Simulation summary

CaN6 (P2_1/m) by vdW-DF -> mean electron effective mass 1.13 electron masses
Ge3H12GaN (R3m) by vdW-DF2 -> lowest optical phonon at the zone centre (negative if imaginary) -51.52 cm⁻¹
Cd2ZnSe2Te (P3m1) by PBEsol -> lowest optical phonon at the zone centre (negative if imaginary) 29.05 cm⁻¹, mean lattice thermal conductivity at 300 K 6.787 W/(m K), lattice thermal conductivity across the c axis at 300 K 7.078 W/(m K), lattice thermal conductivity along the c axis at 300 K 6.206 W/(m K), mean lattice thermal conductivity at 300 K with a single isotope of each element 6.927 W/(m K)
CaCdSe2 (R-3m) by PET-OMat-S+D3(BJ) (machine-learned potential) -> elastic constant C44 27.22 GPa, Poisson's ratio (Hill average) 0.295, longitudinal speed of sound in a polycrystal 4.183 km/s, transverse speed of sound in a polycrystal 2.255 km/s, elastic Debye temperature 259.6 K
epsilon-tricobalt nitride, +0.75% axial strain in the [0001] direction by LDA -> net magnetic moment 0.57 μB per atom
AlWCN (P3m1) by PBEsol -> resistivity times mean free path, ρλ (mean over directions) 23.14 10⁻¹⁶ Ω m², resistivity times mean free path, ρλ (in the basal plane) 21.82 10⁻¹⁶ Ω m², resistivity times mean free path, ρλ (along c) 26.33 10⁻¹⁶ Ω m², Poisson's ratio (Hill average) 0.360, longitudinal speed of sound in a polycrystal 6.103 km/s, transverse speed of sound in a polycrystal 2.854 km/s
Ta3Rh (Pm-3n) by r²SCAN -> electron-phonon coupling constant λ 0.279, electrons' mean free path at 300 K 8.571 nm
PtCuZn (I4mm) by PBEsol -> resistivity times mean free path, ρλ (mean over directions) 10.89 10⁻¹⁶ Ω m², resistivity times mean free path, ρλ (in the basal plane) 11.22 10⁻¹⁶ Ω m², resistivity times mean free path, ρλ (along c) 10.28 10⁻¹⁶ Ω m², Poisson's ratio (Hill average) 0.371, longitudinal speed of sound in a polycrystal 4.290 km/s, transverse speed of sound in a polycrystal 1.940 km/s
Cd3Zn3S2Se4 (P3m1), +1.6% uniaxial strain along [1-100] by Stillinger-Weber (force field) -> lowest optical phonon at the zone centre (negative if imaginary) 36.11 cm⁻¹
Ca2MgAsSb (Cmc21), at 6 GPa by PBEsol (remark: doubtful) -> static dielectric constant 16.7
Mg3Te2S (Cc), external pressure of 0.5 GPa by PBEsol -> computed smallest direct gap 2.272 eV
KSrNb2O6 (P4/mmm) by HSE06 -> formation energy -2.78 eV per atom
V2PtS2Se4 (P3m1) by r2SCAN+rVV10 -> volume 20.0 Å³ per atom
Cs2IrClBr5 (I4mm) by AM05 -> density of states within about 0.2 eV of the Fermi level 0.802 states/eV per atom, spin polarisation near the Fermi level -66.94 %, largest spin moment on one atom 0.615 μB
Li2YAlSeS3 (Pm) by PET-OMat-S+D3(BJ) (machine-learned potential) -> formation energy -1.57 eV per atom
Na4OCl2 (I4/mmm) by PBEsol -> lattice constant a 4.421 Å, lattice constant c 14.17 Å, density 2.144 g/cm³, mean distance to the nearest neighbour 2.367 Å
ordered Mg0.125Cd0.875S (P3m1) by PBEsol+D3 -> computed band gap 1.26 eV
LaIrGa5 (P4/mmm), on the lattice of LaCoGa5 by r²SCAN -> lowest optical phonon at the zone centre (negative if imaginary) 70.08 cm⁻¹
Cu2Si (Immm) by N12 -> density of states within about 0.2 eV of the Fermi level 0.269 states/eV per atom, mean Fermi velocity 8.800 10⁵ m/s, energy relative to the P-62m structure 19.48 meV/atom
MgRu2Al3 (P4/mmm) by PBEsol -> elastic constant C33 130.8 GPa, elastic constant C44 105.7 GPa, Poisson's ratio (Hill average) 0.214, longitudinal speed of sound in a polycrystal 6.456 km/s, transverse speed of sound in a polycrystal 3.896 km/s, elastic Debye temperature 524.0 K
CsCo2P2 (I4/mmm) by HSE06 -> volume 19.2 Å³ per atom
MnVF6 (R-3) by WC -> density of states within about 0.2 eV of the Fermi level 0.821 states/eV per atom, spin polarisation near the Fermi level 100 %, largest spin moment on one atom 4.199 μB
La6ZnGaIn4 (I4/mmm) by HSE06 -> computed band gap 0.00 eV
LaAlF6 (Fm-3m) by HSE06 -> lattice constant a 8.279 Å, density 3.276 g/cm³, mean distance to the nearest neighbour 1.875 Å